{"compound": "F on O's site in a stack of amorphous Al2O3 between Ru(0001) electrodes", "system": "N = 10.5×10¹³ cm⁻², a-Al2O3 site coordinated to 3 Al, 4.3 Å from the electrode's outermost plane at interface 1", "method": "HSE06", "remark": "one site in one model; another charge is nearly as low; run without spin", "number of Bader electrons that the electrode gains from the defect": 0.49, "length of the F atom's shortest bond, to Al [Å]": 1.850, "Bader charge of the F atom [e]": -0.92}
{"compound": "N on O's site in a stack of monoclinic HfO2(010) between Mo(110) electrodes", "system": "4.4 Å from the electrode's outer plane at interface 1, in the monoclinic HfO2, at a site bonded to 3 Hf, 9.4×10¹³ per cm²", "method": "HSE06", "remark": "one site in one model", "number of Bader electrons that the electrode gains from the defect": -0.27, "length of the N atom's shortest bond, to Hf [Å]": 1.970, "Bader charge of the N atom [e]": -1.68}
{"compound": "interstitial N in a heterostructure of amorphous Ta2O5 between TiN(001) electrodes carrying 5.2 extra O per square nanometre", "system": "0.8 Å from the terminating plane of the electrode at interface 1, density per area 8.6×10¹³ cm⁻²", "method": "LAK", "remark": "one site in one model", "number of Bader electrons that the electrode gains from the defect": -0.89, "Bader charge of the N atom [e]": -0.90}
{"compound": "F on O's site in a stack of amorphous HfO2 between Ru(0001) electrodes", "system": "N = 10.5×10¹³ cm⁻², a-HfO2 site coordinated to 3 Hf, 4.0 Å from the electrode's outermost plane at interface 1", "method": "LAK", "remark": "one site in one model; the defect moves or rebonds away from this site", "number of Bader electrons that the electrode gains from the defect": 0.51, "Bader charge of the F atom [e]": -0.80}